First-principles data

Rh<sub>2</sub>NiSb<sub>3</sub> in No. 11 by r²SCAN+rVV10 → formation energy per atom -0.4 eV atom⁻¹
Cu<sub>2</sub>Bi<sub>2</sub>O<sub>5</sub> in No. 45 by r²SCAN+rVV10 → formation energy per atom -1.1 eV atom⁻¹
WCu<sub>2</sub>O<sub>6</sub> in No. 136 by r²SCAN+U → formation energy per atom -1.2 eV atom⁻¹
chalcopyrite LiGaTe2 in I-42d by r²SCANh → formation energy per atom -0.8 eV atom⁻¹
Mn<sub>2</sub>CuLiO<sub>4</sub> in No. 12 by r²SCAN+U → formation energy per atom -1.8 eV atom⁻¹
ZnMn<sub>8</sub>Ti<sub>2</sub>Hf in No. 8 by r2SCAN → formation energy per atom -0.1 eV atom⁻¹
Ni<sub>3</sub>Ti<sub>2</sub>As<sub>4</sub> in No. 6 by r²SCAN+rVV10 → formation energy per atom -0.6 eV atom⁻¹
SnAlMn<sub>4</sub>Ge in No. 191 by r2SCAN → formation energy per atom 0.0 eV atom⁻¹
CaSnO<sub>6</sub>C<sub>2</sub> in No. 65 by r2SCAN → formation energy per atom -1.8 eV atom⁻¹
NiCo<sub>3</sub> in No. 139 by r2SCAN → formation energy per atom 0.0 eV atom⁻¹
AgNaSiF<sub>6</sub> in No. 12 by r2SCAN → formation energy per atom -2.9 eV atom⁻¹
W<sub>2</sub>TiO<sub>7</sub> in No. 55 by r²SCAN+U+rVV10 → formation energy per atom -2.4 eV atom⁻¹
Ca<sub>2</sub>Bi<sub>2</sub>P<sub>3</sub>O<sub>12</sub>Cl in No. 1 by r²SCAN+rVV10 → formation energy per atom -2.5 eV atom⁻¹
AlCo<sub>2</sub>Mn<sub>2</sub>SrGe<sub>2</sub>Si in No. 99 by r2SCAN → formation energy per atom -0.3 eV atom⁻¹
Mn<sub>2</sub>O<sub>3</sub> in No. 148 by r²SCAN+U → formation energy per atom -2.0 eV atom⁻¹ [experiment: Mn2O3 (phase not stated): formation enthalpy -971 kJ/mol, or -2.01 eV/atom (298 K)]
RhVOF4 in Pc by r²SCAN+U → formation energy per atom -2.3 eV atom⁻¹
Sn<sub>6</sub>Rh<sub>2</sub>Ge in No. 59 by r2SCAN → formation energy per atom -0.2 eV atom⁻¹
Ti<sub>2</sub>SiN<sub>4</sub> in No. 11 by r2SCAN → formation energy per atom -1.5 eV atom⁻¹
ordered TiCo<sub>2</sub>Sn<sub>0.75</sub>Si<sub>0.25</sub> in No. 139 by r2SCAN → formation energy per atom -0.4 eV atom⁻¹
ZrOSe in R-3m, no spin by r²SCAN+rVV10 → formation energy per atom -2.6 eV atom⁻¹
Rb₂K₂TiSiF₁₂ in No. 166 by r2SCAN → formation energy per atom -3.5 eV atom⁻¹
TiGeO<sub>2</sub> in No. 65 by r²SCAN+U → formation energy per atom -2.3 eV atom⁻¹
Nb<sub>8</sub>Si in No. 148 by r2SCAN → formation energy per atom -0.1 eV atom⁻¹
ZnCuSrF<sub>7</sub> in No. 2 by r2SCAN → formation energy per atom -2.7 eV atom⁻¹